Computed values

crystal, space group, case, method, remark, result
the gas-phase reaction Ge(SiH3)Cl3 → Ge(SiH3)Cl2 + Cl, -, -, a collision-limit estimate on PBE0-D3(BJ), not checked against measurements, log10 of an upper bound on the high-pressure rate constant in s⁻¹ (200 °C) -23.4; log10 of an upper bound on the high-pressure rate constant in s⁻¹ (300 °C) -16.2; log10 of an upper bound on the high-pressure rate constant in s⁻¹ (400 °C) -11.2
O interstitial near the amorphous HfO2/amorphous In3GaZn2O8 interface, -, "interface 1, depth 2.8 Å into a-HfO2, CN(Hf) = 3 and CN(O) = 1 for charge +2, CN(Hf) = 3 for charge -2", r2SCAN, one site in one model; shallow levels aren't counted; includes a wider rearrangement of the stack; the defect moves or rebonds away from this site, stable charge with the Fermi level at the VBM of amorphous In3GaZn2O8 0.00 e; stable charge with the Fermi level at the CBM of amorphous In3GaZn2O8 -2 e
gas-phase ligand exchange via proton transfer Rh(CH2CHCH2)3 + CH3CH(CH3)OH → Rh(CH3CH(CH3)O)(CH2CHCH2)2 + CH3CHCH2, -, -, PW6B95-D3(BJ)//ωB97X-D3(BJ), the same calculation in ωB97M-V missed its lab check on activation energies; the saddle lies below the separated products, "activation enthalpy at 298 K (from separated reactants, singlet path) 53.1 kJ/mol"
3C-silicon carbide, -, "point defect Au_{i}, defects of charge +1, ignoring scattering from mobile carriers", PBEsol (partly with r2SCAN force constants) + T-matrix and Boltzmann transport, "the same calculation in r2SCAN missed its lab check on dopants that give free carriers; the defect's scattering is probably a little low; from a small supercell, whose images affect the defect strongly", lattice thermal conductivity at 300 K (1e17 defects/cm³) 478 W/(m K); lattice thermal conductivity at 300 K (1e18 defects/cm³) 448 W/(m K); lattice thermal conductivity at 300 K (1e19 defects/cm³) 322 W/(m K); lattice thermal conductivity at 300 K (1e20 defects/cm³) 118 W/(m K)
H3PO4-assisted hydrolysis of the Si–N bond of Si(OH)2-NH in the Si(OH)2NH(SiH2NH)2 ring (a silicon nitride cluster model) in aqueous solution, -, "with 3 extra explicit solvent waters and 1 molar etchant, a second alternative (associative) to the lowest-lying pathway found", r2SCAN-D4/SMD//B3LYP-D4, this method missed its lab check; ωB97M-V's Si-N barriers are far below those from measured etch rates, Gibbs energy barrier at 25 °C (largest rise from the reactants or any minimum reached first) 40.7 kJ/mol
SrCu4As2, R-3m, r2SCAN structure, PBEsol, -, mean Fermi velocity 5.44 ×10⁵ m/s
amorphous Al2O3 with 7.2 OH per nm², -, "MoO2Cl2 adsorbed on a full inhibitor layer of hexamethyldisilazane (bound by SiMe3(NHSiMe3) + H* → SiC3H9* + SiC3H11N; 2.7 per nm²), 1.11 nm² cell", ωB97M-V//r2SCAN+rVV10, not checked against measurements; one patch of a glass that a learned potential made; the slab has a lower form, molecular adsorption energy (negative if bound) -0.62 eV
gaseous thd, -, "name: the neutral radical of the 2,2,6,6-tetramethyl-3,5-heptanedionato ligand", PBE0-D3(BJ)//ωB97X-D3(BJ), this method's mean absolute error is over its lab check's limit, adiabatic electron affinity 2.77 eV
monoclinic zirconia, #14, "point defect Li_{Zr}, charge state -3", r2SCAN, -, Bader charge of O (mean over 2 atoms 2.0 Å from the defect's centre) -1.27 e; Bader charge of O (one atom 2.1 Å from the defect's centre) -1.27 e; Bader charge of O (one atom 2.4 Å from the defect's centre) -1.32 e; Bader charge of O (mean over 2 atoms 2.5 Å from the defect's centre) -1.33 e; Bader charge of O (one atom 2.6 Å from the defect's centre) -1.33 e; Bader charge of Zr (one atom 3.0 Å from the defect's centre) 2.64 e
the reaction SiF3N(CH3)2* → SiF2N(CH3)2* + F* on Mo/Si-terminated tetragonal MoSi2(110), -, -, rev-vdW-DF2, DFT didn't follow the whole path, Si-F distance in the transition state (breaking bond) 1.67 Å; magnitude of the transition state's imaginary frequency (rigid slab) 86 cm-1; net Bader charge on the adsorbate in the transition state -0.30 e; zero-point correction to the forward barrier -0.02 eV
clean Cu(111) surface, -, "reaction [C6H4N3]* + Hf(NMe2)4 → NMe2* + [C6H4N3]Hf(NMe2)3* (Hf(NMe2)4 = tetrakis(dimethylamido)hafnium) at a full inhibitor layer of benzotriazole (bound by benzotriazole → C6H4N3* + ½ H2; 4.7 per nm²), cell footprint 1.48 nm², gas pressure set to 10 Pa", transition-state theory on rev-vdW-DF2//r2SCAN+rVV10, "not checked against measurements; a structure isn't fully relaxed; from a constrained structure, not a true saddle; with estimated vibrations", log10 of the rate constant of the reaction from the adsorbed state in s⁻¹ (250 °C) -43.5
reaction Ru(EtCp)2* → Ru(cyclo[C(CHCH3)CHCHCHCH])(EtCp)* + H* on Ru(0001) precovered with 5.0 H per nm², -, surface cell area 1.59 nm², harmonic transition-state theory on RPBE//rev-vdW-DF2, "the search may have missed a lower arrangement of the layer; may be too fast, as any rise to the separated fragments isn't counted; the reactant is unbound in this method, so this means little", log10 of the forward rate constant in s⁻¹ (200 °C) 5.4; log10 of the forward rate constant in s⁻¹ (300 °C) 6.7; log10 of the forward rate constant in s⁻¹ (400 °C) 7.7